DFT results

YCdC2O6 [R-3] | r2SCAN meta-GGA (remark: the magnetic order is undecided) | largest site-resolved magnetic moment: 0.18 μ_B | spontaneous magnetization: 0.05 T | unsigned degree of spin polarisation at E_F: 55 % | min(E_non-FM) − E_FM: 0.2 meV per magnetic atom
MgGd2Te4 [Imma] | r2SCAN meta-GGA (remark: the magnetic order is undecided) | largest site-resolved magnetic moment: 7.03 μ_B | spontaneous magnetization: 0.00 T | min(E_non-FM) − E_FM: -1 meV per magnetic atom
V7O5 [I4/mmm] | r2SCAN meta-GGA | largest site-resolved magnetic moment: 2.08 μ_B | unsigned degree of spin polarisation at E_F: 0.0 %
MgEuF4 [Cmc21] | r2SCAN+rVV10 (remark: the magnetic order is undecided) | largest site-resolved magnetic moment: 6.77 μ_B | spontaneous magnetization: 1.04 T | min(E_non-FM) − E_FM: 0.0 meV per magnetic atom
MoSi2O9As [Ccc2] | r2SCAN+U (remark: the magnetic order is undecided) | largest site-resolved magnetic moment: 0.42 μ_B | spontaneous magnetization: 0.00 T | min(E_non-FM) − E_FM: -1 meV per magnetic atom
Fe2BiF3 [C2] | r2SCAN+U | largest site-resolved magnetic moment: 3.33 μ_B | spontaneous magnetization: 0.00 T | min(E_non-FM) − E_FM: -30 meV per magnetic atom
Y2CaH4 [P-3m1] | r2SCAN meta-GGA | largest site-resolved magnetic moment: 0.14 μ_B | spontaneous magnetization: 0.18 T | unsigned degree of spin polarisation at E_F: 23 % | min(E_non-FM) − E_FM: 125 meV per magnetic atom
cobaltous sulfide [Cccm] | r2SCAN meta-GGA | largest site-resolved magnetic moment: 1.06 μ_B | spontaneous magnetization: 0.00 T | min(E_non-FM) − E_FM: -61 meV per magnetic atom
Co5CeP3 [Cmcm] | r2SCAN meta-GGA | largest site-resolved magnetic moment: 0.83 μ_B | spontaneous magnetization: 0.08 T | unsigned degree of spin polarisation at E_F: 4 %
Mn6TiGe6 [P-62m] | r2SCAN meta-GGA | largest site-resolved magnetic moment: 3.52 μ_B | spontaneous magnetization: 1.06 T | unsigned degree of spin polarisation at E_F: 20 % | min(E_non-FM) − E_FM: 23 meV per magnetic atom
Co21B6Sb2 [Fm-3m] | r2SCAN meta-GGA (remark: the magnetic order is undecided) | largest site-resolved magnetic moment: 2.11 μ_B | spontaneous magnetization: 1.00 T | unsigned degree of spin polarisation at E_F: 40 %
CsMnFeF6 [Imma] | r2SCAN+U | largest site-resolved magnetic moment: 4.18 μ_B | spontaneous magnetization: 0.00 T | min(E_non-FM) − E_FM: -75 meV per magnetic atom
CrInBr3 [C2/c] | r2SCAN+rVV10 | largest site-resolved magnetic moment: 3.48 μ_B | spontaneous magnetization: 0.00 T | min(E_non-FM) − E_FM: -34 meV per magnetic atom
chalcopyrite FeAgSe2 | r2SCAN meta-GGA | largest site-resolved magnetic moment: 3.45 μ_B | spontaneous magnetization: 0.00 T
CuPt2Mn3Sb3 [Imm2] | r2SCAN meta-GGA | largest site-resolved magnetic moment: 4.17 μ_B | spontaneous magnetization: 0.87 T | unsigned degree of spin polarisation at E_F: 65 % | min(E_non-FM) − E_FM: 95 meV per magnetic atom
CeSrCs2I6 [C2/m] | r2SCAN+U (remark: the magnetic order is undecided) | largest site-resolved magnetic moment: 1.66 μ_B | spontaneous magnetization: 0.05 T | unsigned degree of spin polarisation at E_F: 100 % | min(E_non-FM) − E_FM: 3 meV per magnetic atom
MnFeP2O8 [Pmc21] | r2SCAN+U | largest site-resolved magnetic moment: 3.98 μ_B | spontaneous magnetization: 0.00 T | min(E_non-FM) − E_FM: -32 meV per magnetic atom
Mn4NF5 [Cmmm] | r2SCAN+U | largest site-resolved magnetic moment: 4.25 μ_B | spontaneous magnetization: 0.00 T | min(E_non-FM) − E_FM: -70.5 meV per magnetic atom
MnO(OH)2 [Cm] | r2SCAN+rVV10 | largest site-resolved magnetic moment: 2.39 μ_B | spontaneous magnetization: 0.00 T | min(E_non-FM) − E_FM: -9 meV per magnetic atom
Fe2CsF7 [Pmc21] | r2SCAN+U | largest site-resolved magnetic moment: 4.03 μ_B | spontaneous magnetization: 0.00 T | min(E_non-FM) − E_FM: -120 meV per magnetic atom
Cr3NiO6 [R3] | r2SCAN+U | largest site-resolved magnetic moment: 2.36 μ_B | unsigned degree of spin polarisation at E_F: 100 %
CoNiLa2O6 [R-3] | r2SCAN+U | largest site-resolved magnetic moment: 1.54 μ_B | spontaneous magnetization: 0.31 T | min(E_non-FM) − E_FM: 50 meV per magnetic atom
In5S8 [F-43m] | r2SCAN meta-GGA | largest site-resolved magnetic moment: 0.18 μ_B | spontaneous magnetization: 0.04 T | unsigned degree of spin polarisation at E_F: 96 % | min(E_non-FM) − E_FM: 10 meV per magnetic atom
Mn2O7Se2 [C2] | r2SCAN+U+rVV10 (remark: the magnetic order is undecided) | largest site-resolved magnetic moment: 3.25 μ_B | spontaneous magnetization: 0.57 T | min(E_non-FM) − E_FM: 0.0 meV per magnetic atom